Task: estimate the harmonic transition-state theory on r²SCAN+rVV10//rev-vdW-DF2 result for conversion of the ring species cyclo[C(CHCH₃)CHCHCHCH]* to cyclo[C(CHCH₂)CHCHCHCH]* with release of H* onto Ru(101̄1) (remark: the same calculation in rev-vdW-DF2 missed its lab check on barriers).
Answer: log10 of the forward rate constant in s⁻¹ at 200 °C 10.8, log10 of the forward rate constant in s⁻¹ at 300 °C 11.2, log10 of the forward rate constant in s⁻¹ at 400 °C 11.5, common logarithm of the rate constant of the back reaction in s⁻¹ per site, at 300 °C and unit coverages 6.0 and log₁₀ of the surface reaction probability per collision from the gas phase at 300 °C 0.0

Task: estimate the harmonic transition-state theory on rev-vdW-DF2 result for the reaction SiHCl2* → SiHCl* + Cl* on Si-terminated TaSi2(10-12) (remark: this method missed its lab check on barriers).
Answer: log10 of the forward rate constant in s⁻¹ at 200 °C 10.1, log10 of the forward rate constant in s⁻¹ at 300 °C 10.5, log10 of the forward rate constant in s⁻¹ at 400 °C 10.8 and common logarithm of the rate constant of the back reaction in s⁻¹ per site, at 300 °C and unit coverages 5.7